Calculated properties

* a perfect crystal of fcc Cu, pulled normal to (-1-15) at 0 K with the lateral lattice held and no shear, in its smallest cell, which allows no slip, tension positive: RPBE normal stress (at 0% strain) -0.1 GPa, normal stress (at 3% strain) 4.2 GPa, normal stress (at 6% strain) 7.8 GPa, normal stress (at 9% strain) 10.8 GPa, normal stress (at 12% strain) 13.2 GPa, normal stress (at 15% strain) 15.1 GPa
* interstitial B at the Σ9 (221)[1-10] symmetric tilt grain boundary in CsCl-type NiAl, 1 B atom per 0.25 nm² of GB, loaded normal to the GB at 0 K, lateral dimensions fixed, 56-site bicrystal, minimum width 4.0 Å, GB spacing 14 Å, strain relative to the clean bicrystal length, tension positive: PBEsol (remark: a lower structure of the boundary may exist; not fully relaxed; a rearranged structure's, as it has already given way in part) normal stress (at 30% strain) 12.8 GPa
* Th in place of Ir at a Σ5 symmetric tilt grain boundary in FCC Ir (boundary plane (210), tilt axis [001]), 1 Th atom per 0.17 nm² of GB, loaded normal to the GB at 0 K, lateral dimensions fixed, 30-site bicrystal, minimum width 3.9 Å, GB spacing 13 Å, strain relative to the clean bicrystal length, tension positive: PBEsol normal stress (at 21% strain) 23.6 GPa
* the (11-22)[1-100] symmetric tilt grain boundary in hcp Ru, pulled along its normal at 0 K with the lateral lattice held, 44-site bicrystal 4.7 Å across at its narrowest with boundaries 13 Å apart, 450 eV cutoff, strain counted from the clean bicrystal's length, tension positive: r²SCAN normal stress (at 0% strain) 0.0 GPa, normal stress (at 3% strain) 15.6 GPa, normal stress (at 6% strain) 27.3 GPa, normal stress (at 9% strain) 35.7 GPa, normal stress (at 12% strain) 37.5 GPa
* a perfect crystal of bcc W, pulled normal to (112) at 0 K with the lateral lattice held and no shear, in its smallest cell, which allows no slip, tension positive: PBEsol normal stress (at 18% strain) 46.8 GPa, normal stress (at 21% strain) 49.0 GPa, normal stress (at 24% strain) 50.5 GPa, normal stress (at 27% strain) 51.5 GPa, normal stress (at 30% strain) 52.0 GPa, normal stress (at 33% strain) 52.3 GPa
* substitutional Bi at the Σ7 (321)[-111] symmetric tilt grain boundary in fcc Al, 1 Bi atom per 0.30 nm² of GB, loaded normal to the GB at 0 K, lateral dimensions fixed, 52-site bicrystal, minimum width 4.9 Å, GB spacing 14 Å, strain relative to the clean bicrystal length, tension positive: r²SCAN (remark: a rearranged structure's, as it has already given way in part) normal stress (at 24% strain) 4.8 GPa